First-principles data

With DFT-r2SCAN, we obtain for the (110) facet of Cu2 Hg1 S3 Si1 Te1 (Cm) a surface energy of 0.33 J/m2.

Calculations on the (11-2) facet of Al4 Cu6 Se16 Zn7 (P1) with DFT-r2SCAN yield a surface energy of 0.46 J/m2.

With DFT-r2SCAN, we obtain for the (110) surface of La7Mg5Hf3TaO24 (P1) a surface energy of 1.40 J/m2.

With DFT-r2SCAN, we obtain for the (001) facet of Pb1 Ra1 S2 (P2₁/c) a surface energy of 0.32 J/m2.

With r²SCAN+rVV10, we obtain for the (301) facet of Bi3 In4 Pb1 (I4/mcm) a surface energy of 0.49 J/m2.

With DFT-r2SCAN, we obtain for the (0001) surface of PtCu2Be8Zn (R3m) a surface energy of 2.04 J/m2.

Calculations on the (110) facet of Mg17 Si12 (I-43m) with DFT-r2SCAN yield a surface energy of 0.44 J/m2.

With DFT-r2SCAN, we obtain for the (201) facet of Gd3 Ge1 N1 O5 (Cmc2₁) a surface energy of 1.39 J/m2.

Calculations on the (210) facet of Ti1 Zn4 Zr1 (F-43m) with DFT-r2SCAN yield a surface energy of 1.84 J/m2.

With r²SCAN+rVV10, we obtain for the (11-1) facet of Bi1 Li3 Mg2 O6 (C2/m) a surface energy of 1.28 J/m2.

Calculations on the (130) facet of Ce1 Mg1 N6 Zr3 (Cmc2₁) with DFT-r2SCAN yield a surface energy of 1.29 J/m2.

With DFT-r2SCAN, we obtain for the (131) surface of Pd3B (Cmcm) a surface energy of 1.13 J/m2.

With DFT-r2SCAN, we obtain for the (001) surface of Ba23Pt11Au2O36 (Pm) a surface energy of 0.49 J/m2.

With r²SCAN+U+rVV10, we obtain for the (010) surface of Ni(BF4)F (P-1) a surface energy of 0.39 J/m2.

With DFT-r2SCAN, we obtain for the (110) facet of Ga1 O6 Sb1 Sn1 (P4₂nm) a surface energy of 1.29 J/m2.

With DFT-r2SCAN, we obtain for the (111) surface of W3Rh2SiC (Fd-3m) a surface energy of 2.51 J/m2.